| Crystal | Symmetry | Functional | Mean wavenumber of the polar vibrational modes [cm-1] |
|---|---|---|---|
| SrMnO3 | Pm-3m | derived from displacements and Berry phases for the dielectric response (r²SCAN+U) | 191 |
| TiNbVO6 | C2/m | derived from displacements and Berry phases for the dielectric response (r²SCAN) | 280 |
| gadolinium tungstate (Gd₂W₃O₁₂) | Pbcn, #60 | derived from displacements and Berry phases for the dielectric response (r²SCAN) | 123 |